First-principles data

Rb$_2$Hf$_2$O$_5$ [No. 123] by GGA-PBE => length of lattice vector a 4.077 Å, c 9.154 Å